Simulation summary

When an H atom (neighbours In at 1.88 Å (which has 4 O), In at 2.07 Å (3 O); nearest O at 2.62 and 2.68 Å) at an O vacancy holding one H (charge -1; as H on metal; the missing O was bonded to 2 In and 1 Zn; nearest metals In at 1.9 Å, In at 2.0 Å, In at 2.6 Å, Ga at 3.2 Å and Ga at 3.3 Å) in amorphous InGaZnO4 quenched at 270 K/ps is calculated with LAK on r2SCAN geometries (remark: such values missed their lab check, which had only other elements; a learned potential made the glass; metals trap two of the electrons, and in HSE06 such forms are almost never as stable as charge +1; includes a lasting rearrangement of the glass), the nuclear quadrupole coupling constant C_Q of ²H is 0.054 MHz and the EFG tensor asymmetry is 0.23.